{"formula": "amorphous InGaZnO₄", "case": "O atom (bonded to 2 In and 2 Zn at 1.96 to 2.42 Å), defect-free, quenched sample 3", "xc": "r²SCAN with semicore states", "remark": "such values missed their lab check; a learned potential made the glass", "¹⁷O quadrupolar coupling constant C_Q [MHz]": 3.11}
{"formula": "amorphous SiO₂ surface at a coverage of 4.1 OH per nm²", "case": "Si atom (in SiH2; bonded to 2 H, and to 2 O of the surface) of the adsorbed product of the step O-H* + O-SiH2I* → (O)2SiH2* + HI (earlier: SiH2I2 binds at O-H and loses I as HI), coverage 0.69 per nm²", "xc": "r²SCAN ΔSCF on r²SCAN+rVV10 geometries", "remark": "not checked against measurements; one small patch, and a learned potential made the glass; the surface is metastable, as it has a lower form; the product may have lower forms", "chemical shift of the silicon 2p3/2 binding energy relative to Si with 2 H and 2 I neighbours in SiH₂I₂ vapour [eV]": 0.20, "initial-state component of the Si 2p3/2 chemical shift with respect to silicon bonded to 2 hydrogen and 2 iodine atoms in gaseous SiH₂I₂ [eV]": -0.10, "Si 2p3/2 final-state shift with respect to Si bonded to 2 H and 2 I in the free SiH₂I₂ molecule [eV]": 0.30}